[r²SCAN] Sc₂ZrPd (P4/mmm): incompressibility = 86 GPa
[r²SCAN] Nb7W (I4/mmm): incompressibility = 188 GPa
[r2SCAN+U] CrHfNbO₆ (P4₂nm): incompressibility = 225 GPa
[r²SCAN] Ti₂O(PO₄)₂·2H₂O (P-1): incompressibility = 51 GPa
[r2SCAN+rVV10] HfVS4 (C2/m): incompressibility = 40 GPa
[r²SCAN] NaCaP₃O₉ (P-1): incompressibility = 60 GPa
[r²SCAN] Sc4CoPdCu2 (R-3m): incompressibility = 100 GPa
[r²SCAN] CaBi₂O₄ (C2/c): incompressibility = 32 GPa